DFT results

With PBEsol, we obtain for the (100) facet of Y2AlSi2 in #71 (4.1 Å thick film) (remark: doubtful) an electronic density of states near the Fermi level (within about 0.2 eV) of 0.491 states/eV per atom.

With PBEsol, we obtain for the (110) surface of NiMg in Pm-3m (10.6 Å film) an electronic density of states near the Fermi level (within about 0.2 eV) of 0.514 states/eV per atom.

With PBE, we obtain for VNbS4 in #65 an electronic density of states near the Fermi level (within about 0.2 eV) of 0.648 states/eV per atom.

Calculations on the (0001) facet of TaGe2 in #180 (11.2 Å thick film) with rev-vdW-DF2 yield an electronic density of states near the Fermi level (within about 0.2 eV) of 0.716 states/eV per atom.

Calculations on the (100) facet of orthorhombic RuB2 (7.1 Å thick film) with r²SCAN+rVV10 yield an electronic density of states near the Fermi level (within about 0.2 eV) of 0.288 states/eV per atom.

Calculations on BeFeNi2 in #123 with PBE yield an electronic density of states near the Fermi level (within about 0.2 eV) of 0.518 states/eV per atom, an average vF of 4.294 10⁵ m/s, an electron spin polarization in an energy window around EF of -21.45 % and a maximum site-projected spin moment of 2.677 μ_B.

Calculations on AuAg3 in P63/mmc with RPBE yield an electronic density of states near the Fermi level (within about 0.2 eV) of 0.291 states/eV per atom.

Calculations on a (10-10) film of Sr (about 7 Å thick, with Ca for the outermost Sr) with RPBE (remark: doubtful) yield an electronic density of states near the Fermi level (within about 0.2 eV) of 1.217 states/eV per atom.

With PBE, we obtain for the (100) facet of Ag2CoSn in #129 (8.2 Å thick film) an electronic density of states near the Fermi level (within about 0.2 eV) of 0.849 states/eV per atom.

With r²SCAN+rVV10, we obtain for α-ZrSi in Pnma an electronic density of states near the Fermi level (within about 0.2 eV) of 0.237 states/eV per atom.

With PBE, we obtain for the (11-20) facet of PdAu in #166 (8.6 Å thick film) an electronic density of states near the Fermi level (within about 0.2 eV) of 1.020 states/eV per atom.

Calculations on a film, in (110) orientation, of MgAg2La (around 10 Å in thickness, indices relative to the ordered structure's axes, outermost La exchanged for Y) with RPBE yield an electronic density of states near the Fermi level (within about 0.2 eV) of 0.747 states/eV per atom.

Calculations on the (100) surface of GaSb in I-4m2 (16.6 Å film) with PBEsol yield an electronic density of states near the Fermi level (within about 0.2 eV) of 0.423 states/eV per atom.

With PBEsol, we obtain for the (100) facet of NiCu2 in #71 (3.7 Å thick film) an electronic density of states near the Fermi level (within about 0.2 eV) of 0.700 states/eV per atom, an electron spin polarization in an energy window around EF of -38.33 % and a maximum site-projected spin moment of 0.539 μ_B.

With PBE, we obtain for the (100) facet of Ba3Al2Si2 in #71 (10.6 Å thick film) an electronic density of states near the Fermi level (within about 0.2 eV) of 0.857 states/eV per atom.

With PBE, we obtain for tetragonal LaC2 in #139 an electronic density of states near the Fermi level (within about 0.2 eV) of 0.343 states/eV per atom and an average vF of 7.145 10⁵ m/s.

With PBEsol, we obtain for PdNiGeSi in #31 an electronic density of states near the Fermi level (within about 0.2 eV) of 0.324 states/eV per atom.

With PBE, we obtain for Pd2Ni3 in #12 an electronic density of states near the Fermi level (within about 0.2 eV) of 1.613 states/eV per atom, an electron spin polarization in an energy window around EF of -80.27 % and a maximum site-projected spin moment of 0.775 μ_B.

With PBE, we obtain for the (10-10) facet of TiMoN2 in #164 (9.8 Å thick film) an electronic density of states near the Fermi level (within about 0.2 eV) of 0.440 states/eV per atom.

With optB86b-vdW, we obtain for a (001) film of AgCu (about 9 Å thick, with Ir for the outermost Ag) (remark: doubtful: the average over energy may be far from the value at the Fermi level itself, and can even change the other way) an electronic density of states near the Fermi level (within about 0.2 eV) of 0.652 states/eV per atom.

Calculations on a 2D form of NbSe2 in #194 (2L) with PBEsol yield an electronic density of states near the Fermi level (within about 0.2 eV) of 0.847 states/eV per atom.

With r²SCAN+rVV10, we obtain for the (100) surface of tetragonal Fe2As in P4/nmm (9.2 Å film) an electronic density of states near the Fermi level (within about 0.2 eV) of 0.741 states/eV per atom, an electron spin polarization in an energy window around EF of -47.18 % and a maximum site-projected spin moment of 2.928 μ_B.

Calculations on TiNbSi4 in #22 with PBE yield an electronic density of states near the Fermi level (within about 0.2 eV) of 0.253 states/eV per atom.

Calculations on tetragonal WSi2 in #139 with LDA yield an electronic density of states near the Fermi level (within about 0.2 eV) of 0.087 states/eV per atom.